{"compound": "V2MoSe6", "space_group": "C2/m", "system": "sheet, 2 layers", "method": "HSE06+D3(BJ)", "remark": "doubtful", "density of states within about 0.2 eV of the Fermi level [states/eV per atom]": 0.168}
{"compound": "CaNi₄Sn₆(001) slab", "space_group": "I4̄2m", "system": "9.4-Å-thick slab", "method": "PBEsol", "density of states within about 0.2 eV of the Fermi level [states/eV per atom]": 0.520}
{"compound": "TaRuCu₂(100) slab", "space_group": "I4/mmm", "system": "7.3-Å-thick slab", "method": "PBEsol", "density of states within about 0.2 eV of the Fermi level [states/eV per atom]": 0.595}
{"compound": "MoReS₄", "space_group": "C2/m", "system": "sheet, layer number N = 1", "method": "r2SCAN+D3(BJ)", "density of states within about 0.2 eV of the Fermi level [states/eV per atom]": 0.359}
{"compound": "Rh3Sn4", "space_group": "C2/m", "system": "(100) surface, 6.3 Å film", "method": "HSE06", "density of states within about 0.2 eV of the Fermi level [states/eV per atom]": 0.421}
{"compound": "ScZr3Cu4", "space_group": "P4/mmm", "method": "r2SCAN-L", "density of states within about 0.2 eV of the Fermi level [states/eV per atom]": 1.187}
{"compound": "Cu₃ZnAl₂(001) slab", "space_group": "Imma", "system": "12.5-Å-thick slab", "method": "HSE06", "density of states within about 0.2 eV of the Fermi level [states/eV per atom]": 0.230}
{"compound": "Mo₂Ni", "space_group": "I4/mcm", "method": "LDA", "density of states within about 0.2 eV of the Fermi level [states/eV per atom]": 1.060}
{"compound": "GdTe₃", "space_group": "Cmcm", "system": "sheet, layer number N = 1", "method": "rVV10", "remark": "doubtful", "density of states within about 0.2 eV of the Fermi level [states/eV per atom]": 0.325, "spin polarisation near the Fermi level [%]": -2.22}
{"compound": "Ni₂SnTe₂", "space_group": "P6₃/mmc", "system": "sheet, N = 2 layers", "method": "TM", "density of states within about 0.2 eV of the Fermi level [states/eV per atom]": 0.606}
{"compound": "Ru2Co3", "system": "(001) film, about 13 Å thick ({110} on the underlying cubic axes), with Cu for the outermost Ru", "method": "r²SCAN", "density of states within about 0.2 eV of the Fermi level [states/eV per atom]": 0.868, "spin polarisation near the Fermi level [%]": -52.18, "largest spin moment on one atom [μB]": 1.952}
{"compound": "ScZrS", "space_group": "P4/nmm", "method": "PBEsol", "density of states within about 0.2 eV of the Fermi level [states/eV per atom]": 0.675}
{"compound": "Ir2CoGe4", "system": "(110) film, about 10 Å thick (on the ordered crystal's own axes)", "method": "SG4", "density of states within about 0.2 eV of the Fermi level [states/eV per atom]": 0.623}
{"compound": "HfTiCu", "system": "(110) film, t ≈ 11 Å, outermost Cu atoms replaced with Au", "method": "PBEsol", "density of states within about 0.2 eV of the Fermi level [states/eV per atom]": 0.876, "spin polarisation near the Fermi level [%]": 12.59, "largest spin moment on one atom [μB]": 0.741}
{"compound": "Mn₃Sb", "system": "(111) film, t ≈ 9 Å, outermost Mn atoms replaced with Ni", "method": "PBEsol+SOC", "density of states within about 0.2 eV of the Fermi level [states/eV per atom]": 1.129, "largest spin moment on one atom [μB]": 2.251, "largest orbital moment on one atom, in size [μB]": 0.025}
{"compound": "Sc₄ZrZn(110) slab", "space_group": "P4/mmm", "system": "4.5-Å-thick slab", "method": "HISS", "density of states within about 0.2 eV of the Fermi level [states/eV per atom]": 0.761}
{"compound": "Pt₈Ag(0001) slab", "space_group": "P3̄1m", "system": "13.6-Å-thick slab", "method": "rVV10", "remark": "doubtful", "density of states within about 0.2 eV of the Fermi level [states/eV per atom]": 1.619}
{"compound": "MnSnS₄", "space_group": "P2/m", "method": "rVV10+SOC", "density of states within about 0.2 eV of the Fermi level [states/eV per atom]": 0.176, "largest spin moment on one atom [μB]": 2.858, "largest orbital moment on one atom, in size [μB]": 0.002}
{"compound": "CeAu₄Zn₂(100) slab", "space_group": "I4/mmm", "system": "6.9-Å-thick slab", "method": "rVV10", "density of states within about 0.2 eV of the Fermi level [states/eV per atom]": 1.261, "spin polarisation near the Fermi level [%]": 67.16, "largest spin moment on one atom [μB]": 0.942}
{"compound": "MgZrNi₂(010) slab", "space_group": "Amm2", "system": "10.1-Å-thick slab", "method": "HSE06", "density of states within about 0.2 eV of the Fermi level [states/eV per atom]": 0.517}
{"compound": "Pt₄Ag(001) slab", "space_group": "C2/m", "system": "12.0-Å-thick slab", "method": "r2SCAN+rVV10", "density of states within about 0.2 eV of the Fermi level [states/eV per atom]": 1.376}
{"compound": "MgZrZn₂", "system": "(110) film, t ≈ 12 Å, outermost Mg atoms replaced with Li", "method": "r²SCAN", "density of states within about 0.2 eV of the Fermi level [states/eV per atom]": 0.558}
{"compound": "LaPd2Ga", "space_group": "R-3m", "system": "(11-20) surface, 8.8 Å film", "method": "WC", "density of states within about 0.2 eV of the Fermi level [states/eV per atom]": 0.665}
{"compound": "Ni4Al", "space_group": "I4/m", "method": "PBEsol", "density of states within about 0.2 eV of the Fermi level [states/eV per atom]": 1.369, "shear modulus (Hill average) [GPa]": 84.40, "Young's modulus (Hill average) [GPa]": 223.1, "elastic constant C11 [GPa]": 303.9, "elastic constant C12 [GPa]": 150.0, "elastic constant C13 [GPa]": 173.0}